| crystal | functional | result |
|---|---|---|
| R-3c Ga2O3(0001) on R-3m Bi2GeTe4(0001) | r2SCAN+rVV10 | work of separation 0.401 J/m²; shortest distance across 2.77 Å; interface dipole 0.627 eV |
| film of PdAs<sub>2</sub>(111) on PdCoO<sub>2</sub>(01-15), coincidence cell 3 | r2SCAN+rVV10 | work of separation 2.56 J/m²; shortest distance across 1.89 Å; contact potential 0.596 eV |
| InGaAs<sub>2</sub>(112) [zincblende (110)] with a ZrOS(110) overlayer | r2SCAN+rVV10 with HSE06 band edges | valence offset (film less substrate) -2.14 eV; conduction offset (film less substrate) 0.784 eV |
| vertical HfNI/Mo<sub>0.75</sub>W<sub>0.25</sub>S<sub>2</sub> heterostructure of monolayers | r2SCAN+rVV10 with HSE06 band edges | electron barrier from the lower sheet into the upper 0.204 eV |